Q: What does DFT-r2SCAN give for an O atom (neighbours Zn at 1.98 Å (which has 4 O), Zn at 2.05 Å (4 O), Zn at 2.05 Å (4 O), In at 2.22 Å (5 O); 2.46 Å from the defect) at an O vacancy (charge +2; the missing O was bonded to 1 In and 3 Zn; nearest metals Zn at 2.2 Å, In at 2.3 Å, Zn at 2.3 Å, Zn at 2.5 Å and Zn at 3.3 Å) in amorphous In-Zn mixed oxide with a molar In-to-Zn ratio of 1:5 (remark: not checked against measurements; a learned potential made the glass; without the cell's charged background, about 0.2 eV higher per unit of positive charge; with the core hole its sign may differ)?
A: The O 1s binding energy shift in the initial-state approximation, relative to the O mean in the pristine film is 0.49 eV and the initial-state chemical shift of the O 1s XPS binding energy from the same atom's defect-free value is 0.60 eV.

Task: estimate the DFT-r2SCAN result for an O atom (bonded to 3 In and 1 Zn; 3.23 Å from the defect) at an O vacancy (charge 0; the missing O was bonded to 3 In; nearest metals In at 1.7 Å, In at 2.0 Å, In at 2.3 Å, Ga at 3.0 Å and Ga at 3.5 Å) in amorphous In-Ga-Zn-O (In:Ga:Zn = 3:2:1) (remark: not checked against measurements; a learned potential made the glass; with the core hole its sign may differ).
Answer: O 1s binding energy shift in the initial-state approximation, relative to the O mean in the pristine film 0.32 eV and initial-state chemical shift of the O 1s XPS binding energy from the same atom's defect-free value 0.07 eV

Task: estimate the DFT-r2SCAN result for an O atom (bonded to 3 In; 2.93 Å from the defect) at an O vacancy (charge 0; the missing O was bonded to 3 In and 1 Zn; nearest metals In at 1.2 Å, In at 2.2 Å, In at 2.4 Å, Zn at 2.6 Å and In at 3.6 Å) in amorphous In-Zn mixed oxide with a molar In-to-Zn ratio of 2:1 (remark: not checked against measurements; a learned potential made the glass; it may ionize in a larger cell; with the core hole its sign may differ).
Answer: O 1s binding energy shift in the initial-state approximation, relative to the O mean in the pristine film -0.05 eV and initial-state chemical shift of the O 1s XPS binding energy from the same atom's defect-free value 0.05 eV

Task: estimate the DFT-r2SCAN result for an O atom (bonded to 3 Ga; 2.23 Å from the defect) at an O vacancy holding one H (charge +1; as H on metal; the missing O was bonded to 3 Ga; nearest metals Ga at 1.9 Å, Ga at 2.0 Å, Ga at 2.3 Å, Ga at 3.4 Å and Ga at 3.4 Å) in amorphous Ga-Zn mixed oxide with a molar Ga-to-Zn ratio of 5:1 (remark: not checked against measurements; a learned potential made the glass; without the cell's charged background, about 0.2 eV higher per unit of positive charge; with the core hole its sign may differ).
Answer: O 1s binding energy shift in the initial-state approximation, relative to the O mean in the pristine film 0.41 eV and initial-state chemical shift of the O 1s XPS binding energy from the same atom's defect-free value 0.38 eV

Q: What does DFT-r2SCAN give for interstitial H (charge +1) in melt-quenched amorphous InGaZnO4 (quench rate 270 K/ps) (remark: not checked against measurements; a learned potential made the glass; without the cell's charged background, about 0.2 eV higher per unit of positive charge; with the core hole its sign may differ; some sites include a lasting rearrangement of the glass)?
A: The defect-induced change in the average initial-state 1s binding energy of the same non-hydroxyl oxygen atoms within 4 Å of the defect (mean across 36 sites) is 0.11 eV, the O 1s core-level shift ΔE_B in the initial-state approximation, averaged over O within 4 Å of the defect excluding hydroxyl groups and referenced to those atoms without the defect (lowest value among 36 sites) is -0.10 eV and the initial-state O 1s binding energy shift (averaged over non-hydroxyl O within 4 Å of the defect, relative to the same atoms in the defect-free structure, maximum of 36 sites) is 0.26 eV.

Q: What does DFT-r2SCAN give for an O atom (bonded to 4 In; to 3 In, 1 Ga and 1 Zn without the defect; 1.73 Å from the defect) at an O vacancy (charge +2; the missing O was bonded to 4 In; nearest metals In at 2.2 Å, In at 2.4 Å, In at 2.5 Å, In at 2.8 Å and Zn at 3.3 Å) in amorphous In-Ga-Zn-O (In:Ga:Zn = 3:1:1) (remark: not checked against measurements; a learned potential made the glass; includes a lasting rearrangement of the glass; without the cell's charged background, about 0.2 eV higher per unit of positive charge; with the core hole its sign may differ)?
A: The O 1s binding energy shift in the initial-state approximation, relative to the O mean in the pristine film is 0.35 eV and the initial-state chemical shift of the O 1s XPS binding energy from the same atom's defect-free value is 0.27 eV.

Task: estimate the DFT-r2SCAN result for an O atom (bonded to 2 In and 2 Zn; 3.92 Å from the defect) at interstitial H (charge -1; as H on metal; nearest metals Zn at 1.7 Å, Zn at 1.8 Å, In at 2.9 Å, Zn at 3.0 Å and Zn at 3.2 Å) in amorphous In-Zn mixed oxide with a molar In-to-Zn ratio of 1:2 (remark: not checked against measurements; a learned potential made the glass; usually not the lowest form at this charge; without the cell's charged background, about 0.2 eV higher per unit of positive charge; with the core hole its sign may differ).
Answer: O 1s binding energy shift in the initial-state approximation, relative to the O mean in the pristine film -0.17 eV and initial-state chemical shift of the O 1s XPS binding energy from the same atom's defect-free value -0.14 eV

Task: estimate the DFT-r2SCAN result for an O atom (bonded to 1 In and 2 Ga; 2.76 Å from the defect) at an O vacancy holding one H (charge +1; as H on metal; the missing O was bonded to 1 In and 2 Ga; nearest metals Ga at 1.6 Å, In at 2.3 Å, Ga at 2.7 Å, Ga at 2.9 Å and Ga at 3.2 Å) in amorphous In-Ga mixed oxide with a molar In-to-Ga ratio of 1:5 (remark: not checked against measurements; a learned potential made the glass; includes a lasting rearrangement of the glass; without the cell's charged background, about 0.2 eV higher per unit of positive charge; with the core hole its sign may differ).
Answer: O 1s binding energy shift in the initial-state approximation, relative to the O mean in the pristine film -0.28 eV and initial-state chemical shift of the O 1s XPS binding energy from the same atom's defect-free value 0.00 eV

Q: What does DFT-r2SCAN give for an O atom (bonded to 1 In and 4 Zn; to 1 In and 3 Zn without the defect; 2.89 Å from the defect) at interstitial H (charge -1; as H on metal; nearest metals Zn at 1.6 Å, In at 2.0 Å, Zn at 2.7 Å, Zn at 2.8 Å and Zn at 3.1 Å) in amorphous In-Ga-Zn-O (In:Ga:Zn = 4:2:3) (remark: not checked against measurements; a learned potential made the glass; usually not the lowest form at this charge; includes a lasting rearrangement of the glass; without the cell's charged background, about 0.2 eV higher per unit of positive charge; with the core hole its sign may differ)?
A: The O 1s binding energy shift in the initial-state approximation, relative to the O mean in the pristine film is -0.51 eV and the initial-state chemical shift of the O 1s XPS binding energy from the same atom's defect-free value is -0.23 eV.

Task: estimate the DFT-r2SCAN result for an O atom (bonded to 3 Ga; 2.50 Å from the defect) at interstitial H (charge -1; as H on metal; nearest metals Ga at 1.7 Å, Ga at 1.8 Å, Ga at 2.6 Å, Ga at 2.9 Å and Ga at 3.2 Å) in Ga2O3 in the amorphous state (remark: not checked against measurements; a learned potential made the glass; usually not the lowest form at this charge; without the cell's charged background, about 0.2 eV higher per unit of positive charge; with the core hole its sign may differ).
Answer: O 1s binding energy shift in the initial-state approximation, relative to the O mean in the pristine film -0.67 eV and initial-state chemical shift of the O 1s XPS binding energy from the same atom's defect-free value -0.14 eV

Task: estimate the DFT-r2SCAN result for an O atom (bonded to 1 In and 2 Zn; 3.63 Å from the defect) at an O vacancy (charge +2; the missing O was bonded to 2 In, 1 Ga and 1 Zn; nearest metals In at 2.3 Å, Zn at 2.5 Å, Ga at 2.8 Å, In at 2.8 Å and Ga at 3.0 Å) in amorphous In-Ga-Zn-O (In:Ga:Zn = 1:1:2) (remark: not checked against measurements; a learned potential made the glass; without the cell's charged background, about 0.2 eV higher per unit of positive charge; with the core hole its sign may differ).
Answer: O 1s binding energy shift in the initial-state approximation, relative to the O mean in the pristine film -0.51 eV and initial-state chemical shift of the O 1s XPS binding energy from the same atom's defect-free value 0.03 eV

Task: estimate the DFT-r2SCAN result for an O atom (bonded to 2 In and 1 Zn; 2.66 Å from the defect) at an O vacancy holding two H (charge 0; as two H on metals; the missing O was bonded to 3 In; nearest metals In at 2.0 Å, In at 2.3 Å, In at 2.5 Å, Zn at 2.9 Å and In at 3.4 Å) in amorphous In-Zn mixed oxide with a molar In-to-Zn ratio of 5:1 (remark: not checked against measurements; a learned potential made the glass; with the core hole its sign may differ).
Answer: O 1s binding energy shift in the initial-state approximation, relative to the O mean in the pristine film -0.36 eV and initial-state chemical shift of the O 1s XPS binding energy from the same atom's defect-free value 0.33 eV